Computed values

Calculations on K<sub>4</sub>SnO<sub>4</sub> (P-1, #2) with PBEsol (remark: doubtful) yield a m<sub>h</sub>* (harmonic average over directions) of 4.180 m_e.